Q: What does PET-MAD-S 1.6 (machine-learned potential) give for YScSe (space group P4/nmm)?
A: The K_0 is 70 GPa.